Calculated properties

crystal	space group	theory	result
V2B	I4/mcm	LDA	density of states within about 0.2 eV of the Fermi energy 0.625 states/eV per atom
Mo2TiN	P6_3/mmc, hexagonal	PBEsol	density of states within about 0.2 eV of the Fermi energy 0.678 states/eV per atom
TaSi2	C2/m, monoclinic	r²SCAN	density of states within about 0.2 eV of the Fermi energy 0.514 states/eV per atom
RuIr2Ge	Fm-3m	PBEsol+SOC	density of states within about 0.2 eV of the Fermi energy 1.638 states/eV per atom; highest spin magnetic moment among all atomic sites 0.732 μ_B; largest magnitude of the atomic orbital moment μ_L 0.068 μ_B